Ge2SeTe [Cm], Cm site ordering, fraction of unlike pairs = 56% by r²SCAN → density 5.610 g/cc, average distance from each atom to its closest neighbor 2.661 Å, unit-cell edge length a 13.65 Å, b-axis lattice constant 4.060 Å, c-axis length 11.98 Å, lattice angle β of the conventional cell 109.7 °
TiZrSi2O8 [I-4] by GGA-PBE → density 4.657 g/cc, average distance from each atom to its closest neighbor 1.736 Å, unit-cell edge length a 4.687 Å, c-axis length 10.49 Å, mean bond length between the Ti site and its 8 nearest neighbours 2.142 Å
Ru3GaC [Pm-3m] by GGA-PBE → density 9.854 g/cc, average distance from each atom to its closest neighbor 2.175 Å, unit-cell edge length a 4.018 Å, mean bond length between the Ga site and its 12 nearest neighbours 2.841 Å
Zn4SSeTe2 [P4/mmm] by GGA-PBE → density 6.126 g/cc, average distance from each atom to its closest neighbor 2.678 Å, unit-cell edge length a 3.898 Å, c-axis length 11.20 Å, mean bond length between the Zn site and its 6 nearest neighbours 2.774 Å
BeCd2SeTe2 [P3m1] by GGA-PBE → density 5.391 g/cc, average distance from each atom to its closest neighbor 2.548 Å, unit-cell edge length a 4.335 Å, c-axis length 10.75 Å, mean bond length between the Be site and its 4 nearest neighbours 2.509 Å
SbSe [Fm-3m] by GGA-PBE → density 6.207 g/cc, average distance from each atom to its closest neighbor 2.994 Å, unit-cell edge length a 5.989 Å, mean bond length between the Sb site and its 6 nearest neighbours 2.994 Å
In2Pt [Fm-3m] by GGA-PBEsol → density 10.89 g/cc, average distance from each atom to its closest neighbor 2.761 Å, unit-cell edge length a 6.375 Å, mean bond length between the In site and its 4 nearest neighbours 2.761 Å [measured: density 10.94 g/cm³ (damiaoite, given as specific gravity), a = 6.35 Å (C1 (fluorite or antifluorite type))]
Li3NO4 [Pnma] by GGA-PBE → density 2.256 g/cc, average distance from each atom to its closest neighbor 1.581 Å, unit-cell edge length a 10.19 Å, b-axis lattice constant 6.033 Å, c-axis length 4.734 Å, mean bond length between the N site and its 4 nearest neighbours 1.392 Å
HgCd4S5 [P3m1], P3m1 site ordering, fraction of unlike pairs = 10% by GGA-PBEsol → density 5.393 g/cc, average distance from each atom to its closest neighbor 2.529 Å, unit-cell edge length a 4.138 Å, c-axis length 33.66 Å [measured: HgCd4S5 (phase not stated): density 5.492 g/cm³ (orthorhombic, calculated from X-ray cell)]
Ni2PtCoMo4 [P4/mmm] by GGA-PBEsol → density 11.82 g/cc, average distance from each atom to its closest neighbor 2.608 Å, unit-cell edge length a 3.715 Å, c-axis length 7.686 Å, mean bond length between the Mo site and its 12 nearest neighbours 2.658 Å
PbSi2C2Sn [P3m1] by rev-vdW-DF2 → density 6.656 g/cc, average distance from each atom to its closest neighbor 2.121 Å, unit-cell edge length a 3.155 Å, c-axis length 11.75 Å, Pb-site bond distance averaged over the first neighbor shell 2.812 Å
Sn2LaNaS6 [P4/mmm] by GGA-PBEsol → density 4.043 g/cc, average distance from each atom to its closest neighbor 2.682 Å, unit-cell edge length a 4.863 Å, c-axis length 10.28 Å, mean bond length between the Na site and its 4 nearest neighbours 3.438 Å
cuprous telluride (Cu2Te) [C2/c] by GGA-PBE → density 5.645 g/cc, average distance from each atom to its closest neighbor 2.511 Å, unit-cell edge length a 4.549 Å, b-axis lattice constant 7.803 Å, c-axis length 8.443 Å, lattice angle β of the conventional cell 90.44 ° [measured: Cu2Te (hexagonal, P6/mmm): density 7.27 g/cm³]
L11 CuPt [R-3m] by GGA-PBE → density 15.34 g/cc, average distance from each atom to its closest neighbor 2.676 Å, unit-cell edge length a 2.735 Å, c-axis length 12.96 Å, mean bond length between the Cu site and its 12 nearest neighbours 2.706 Å [measured: a = 2.7, c = 12.9 Å (L1_1 (rhombohedral, ordered)); CuPt (hongshiite, R-3m): density 15.63 g/cm³]
HfZrO4 [I-4m2] by GGA-PBEsol → density 6.571 g/cc, average distance from each atom to its closest neighbor 2.061 Å, unit-cell edge length a 3.993 Å, c-axis length 10.58 Å, mean bond length between the Hf site and its 6 nearest neighbours 2.079 Å
Mg4GeSiO8 [F-43m] by GGA-PBEsol → density 3.968 g/cc, average distance from each atom to its closest neighbor 1.818 Å, unit-cell edge length a 8.171 Å, mean bond length between the Ge site and its 4 nearest neighbours 1.779 Å